KLuO2 (R3m) was studied in mBJ, where its electron band mass equals 0.83 m_e. Within DFT-r2SCAN, In4AlSb5 (I-4, tetragonal) is found to have an electron band mass of 0.03 m_e. Within DFT-r2SCAN, CdSnSeO6 (P312, trigonal) is found to have an electron band mass of 0.27 m_e. Within r2SCAN+D3(BJ), Al4TeS5 (P1, triclinic) is found to have an electron band mass of 0.43 m_e. MgThI4Br2 (C2/m, monoclinic) was studied in HSE06+D3(BJ), where its electron band mass equals 0.97 m_e. Within DFT-r2SCAN, Sr2Se5S (P1, triclinic) (remark: doubtful) is found to have an electron band mass of 0.35 m_e. Within DFT (LDA), CdPb3Se3Te (R3m) is found to have an electron band mass of 0.24 m_e. Within rMS-RPBEl, Mg2MoO5 (Cmcm, orthorhombic) is found to have an electron band mass of 1.42 m_e. Within DFT-PBEsol, MgZn2S2Te (Imm2, orthorhombic) is found to have an electron band mass of 0.16 m_e. CaAl2P2 (R-3m, rhombohedral) was studied in DFT-r2SCAN, where its electron band mass equals 0.36 m_e. Within DFT-r2SCAN, BaSrV2O7 (C2, monoclinic) (remark: doubtful) is found to have an electron band mass of 3.04 m_e. Pb3Hg2ZnS6 (P3m1, trigonal) was studied in DFT-PBEsol, where its electron band mass equals 0.15 m_e. Mg3ZnSe4 (P-43m, cubic) was studied in DFT-PBEsol, where its electron band mass equals 0.16 m_e. Within DFT-HSE06, B7N2P4As (R3m, rhombohedral) (remark: doubtful) is found to have an electron band mass of 0.39 m_e. BaTiWO6 (P312, trigonal) was studied in DFT-HSE06 (remark: doubtful), where its electron band mass equals 2.24 m_e. Within HISS, Ga4AlAs5 (I-4) is found to have an electron band mass of 0.09 m_e. Mg2PAs3 (Cmc2_1, orthorhombic) was studied in N12, where its electron band mass equals 0.45 m_e. Ca2AuO2Br (R-3m, rhombohedral) was studied in r2SCAN+D3(BJ), where its electron band mass equals 0.56 m_e. Hf3Te2SeH3I3 (Cm, monoclinic) was studied in rVV10 (remark: doubtful), where its electron band mass equals 0.89 m_e. Within rVV10, PtSe2I6 (P-1) (remark: doubtful) is found to have an electron band mass of 0.12 m_e. Within TASK, AgAlSiTe4 (I-4, tetragonal) is found to have an electron band mass of 0.54 m_e. BiPSe2I2 (Pm) was studied in N12, where its electron band mass equals 0.24 m_e. Within DFT-r2SCAN, BaSrAl4S4Se4 (C222, orthorhombic) (remark: doubtful) is found to have an electron band mass of 0.69 m_e. Within DFT-r2SCAN, Lu4Si3GeO14 (Pm, monoclinic) is found to have an electron band mass of 0.51 m_e.